First-principles data

## Zn3CdS4 (P-43m)
SevenNet-l3i5 (machine-learned potential) results
mixing enthalpy with respect to F$\bar{4}$3m ZnS and F$\bar{4}$3m CdS: 13.42 meV/atom

## ZnCd3S4 (P-43m)
SevenNet-l3i5 (machine-learned potential) results
mixing enthalpy with respect to F$\bar{4}$3m ZnS and F$\bar{4}$3m CdS: 8.491 meV/atom